DFT results

LDA (VWN) predicts that MnAlTe4 (P2/m) has a N(E) within ~0.2 eV of EF of 0.529 states/eV per atom, a degree of spin polarisation around EF of 12.65 % and a max. atomic spin moment ms of 3.016 Bohr magnetons.
DFT-r2SCAN gives the point defect Hf_Ba in barium gold silicide (BaAu3Si) (C2/m, No. 12) (site fraction 1/6) a N(E) within ~0.4 eV of EF of 0.354 states/eV per atom.
DFT-HSE06 gives the (101) surface of silver thallium iodide (AgTlI2) (I4/mcm, No. 140) (film 11.1 angstroms in thickness) a mean nearest-neighbor separation of 2.960 Å, a film thickness measured between the outermost atomic centers of 9.712 Å and a min. internuclear distance of 2.726 Å.
DFT-PBEsol predicts that intermetallic MoPt3Cu2 (P4/mmm, No. 123) has a formation energy from the elements of -0.24 eV per atom.
DFT-HSE06 predicts that magnesium cadmium zinc sulfide (MgCd2Zn2S5) (Cm, No. 8) has a volume per atom of 22.6 Å^3/atom.
DFT-r2SCAN predicts that Cu2AsSe2S (Cmc21) has a N(E) within ~0.4 eV of EF of 0.516 states/eV per atom.
BEEF-vdW gives intermetallic Fe13In3 (Amm2, No. 38) a N(E) within ~0.4 eV of EF of 0.734 states/eV per atom, a degree of spin polarisation around EF of -40.36 % and a max. atomic spin moment ms of 2.636 Bohr magnetons.
r2SCAN+SOC gives the point defect Mg_Mo (10-fold site) in intermetallic MoAl4 (Cm, No. 8) (site fraction 1/6) a N(E) within ~0.4 eV of EF of 0.282 states/eV per atom.
DFT-r2SCAN gives the point defect Te_As (site 2 of 2) in In8N3As5 (I-4m2, No. 119) (site fraction 1/10) a N(E) within ~0.4 eV of EF of 0.093 states/eV per atom.
DFT-r2SCAN gives the point defect Na_Li in intermetallic LiZrPdAl (F-43m, No. 216) (site fraction 1/8) a lattice parameter a of 6.364 Å, a mean dopant–neighbour distance over the 8 closest atoms of 2.808 Å and a ΔV/V (per-atom volumes) of 1.177 %.
DFT (LDA) gives the (10-10) surface of intermetallic YPtSn (P-62m, No. 189) (film 12.9 angstroms in thickness) a N(E) within ~0.2 eV of EF of 0.559 states/eV per atom.
DFT-HSE06 gives the (11-20) surface of intermetallic ScHf2Zr4 (R-3m, No. 166) (film 7.9 angstroms in thickness) (remark: doubtful: it includes the strain energy of another functional's geometry) a surface energy per unit area of 1.74 J m⁻².
DFT-PBEsol gives the neutral point defect V_Si (site 6 of 7) in Ge5Si7 (Pm, No. 6) (in the silicon-rich limit, using a cell of 24 atoms) an energy of formation of 2.51 eV.
PBEsol+DMFT predicts that a sheet of MnTe2 (P-3m1) (1 layer) has a highest long-lived on-site d-electron moment in the paramagnetic (PM) phase of 3.167 Bohr magnetons and a max. instantaneous d moment of 3.390 Bohr magnetons.
r2SCAN0 predicts that ZrGe2N4 (Cc, No. 9) has a computed widest DOS gap near the Fermi level EF of 3.812 eV and a computed energy separation between the highest filled and lowest empty states of 3.812 eV.
WC predicts that the (010) surface of cesium strontium zinc selenide (Cs2SrZn2Se4) (C2/m, No. 12) (film 4.2 angstroms in thickness) (remark: doubtful: it includes the strain energy of another functional's geometry) has a surface energy per unit area of 0.41 J m⁻².